SiGe (space group Cm), (010) slab, 5.9 Å film with H-terminated surfaces
functional: HSE06@PBE
computed minimum direct band gap: 2.120 eV

KAg2SbSe4 (space group I-42m), (100) surface, 10.5 Å film
functional: DFT (PBEsol)
remark: doubtful: the cells may differ in a second way, such as a distortion that only some of them made, so their differences needn't come from the stated change
computed minimum direct band gap: 0.522 eV

Ba$_2$GaSnAs (space group P2$_1$/m)
functional: HSE12
computed minimum direct band gap: 0.776 eV
directional harmonic mean hole mass ⟨1/m$_h$*⟩⁻¹: 0.186 m0

CdHgTe$_2$ (space group Pnma)
functional: HSE12s
computed minimum direct band gap: 1.055 eV

Ga$_3$NPAs (space group Imm2)
functional: hybrid DFT (HSE06)
computed minimum direct band gap: 0.580 eV

PdF$_4$ (space group Fdd2), (100) slab, 13.8 Å thick
functional: hybrid DFT (HSE06)
remark: doubtful: the k-points may have missed a band edge, or a crossing of bands
computed minimum direct band gap: 1.683 eV

CsS$_3$ (space group P$\bar{1}$)
functional: DFT (r2SCAN)
computed minimum direct band gap: 2.056 eV

MgCdTe2 (space group Cm), (010) surface, 4.6 Å film
functional: DFT (PBEsol)
computed minimum direct band gap: 2.400 eV

W$_2$Mo$_3$S$_6$Se$_4$ (space group Cm), nanosheet, thickness 1 layer
functional: HISS+SOC
computed minimum direct band gap: 1.881 eV

BaBi$_2$O$_6$ (space group P$\bar{3}$1m), (10$\bar{1}$1) slab, 3.7 Å thick
functional: hybrid DFT (HSE06)
computed minimum direct band gap: 2.891 eV
observed: bulk BaBi2O6 (P-31m): optical gap = 1.93 eV (diffuse reflectance)

InSeF (space group C2/m), nanosheet, 2-layer slab
functional: r2SCAN+D3(BJ)
computed minimum direct band gap: 1.897 eV

Li4CuNCl2 (space group Immm), (010) surface, 14.7 Å film
functional: DFT (LDA)
remark: doubtful: the gap is so narrow that the bands may be crossed or inverted
computed minimum direct band gap: 0.492 eV